Simulation summary

Calculations on Sc6Se2S (space group P21/c) with r²SCAN yield a ħω_p of 1.68 eV, a r.m.s. Fermi speed of 1.81 ×10⁵ m/s, a product of resistivity and mean free path of 34.7 ×10⁻¹⁶ Ω m², a smallest intraband plasma frequency of 1.58 eV, a maximum plasma frequency of 1.82 eV and a ρ × λ (best axis) of 30.1 ×10⁻¹⁶ Ω m². With r²SCAN, we obtain for MgHf (space group R-3m) a ħω_p of 3.82 eV, a r.m.s. Fermi speed of 4.94 ×10⁵ m/s, a product of resistivity and mean free path of 18.5 ×10⁻¹⁶ Ω m², a smallest intraband plasma frequency of 2.77 eV, a maximum plasma frequency of 4.24 eV and a ρ × λ (best axis) of 15.3 ×10⁻¹⁶ Ω m². With r²SCAN, we obtain for La2RuGa (space group P21/m) a ħω_p of 3.08 eV, a r.m.s. Fermi speed of 3.41 ×10⁵ m/s, a product of resistivity and mean free path of 19.1 ×10⁻¹⁶ Ω m², a smallest intraband plasma frequency of 2.77 eV, a maximum plasma frequency of 3.25 eV and a ρ × λ (best axis) of 17.6 ×10⁻¹⁶ Ω m². With r²SCAN, we obtain for CoNi2Rh (space group I-4m2) a ħω_p of 5.91 eV, a r.m.s. Fermi speed of 4.31 ×10⁵ m/s, a product of resistivity and mean free path of 7.44 ×10⁻¹⁶ Ω m², a smallest intraband plasma frequency of 5.83 eV, a maximum plasma frequency of 6.05 eV and a ρ × λ (best axis) of 6.89 ×10⁻¹⁶ Ω m².